Q: What does AM05 give for Hg substituting for Al in AgAlS2 [P3m1] (1 in 9) (remark: doubtful: it includes the strain energy of another functional's geometry)?
A: The substitution energy is 3.31 eV.

Q: What does MACE-MPA-0 (machine-learned potential) give for a P dopant on an O site (PO) (site 4 of 4) in K2ZnSi2O6 [C222_1] (1 in 24)?
A: The substitution energy is 5.36 eV.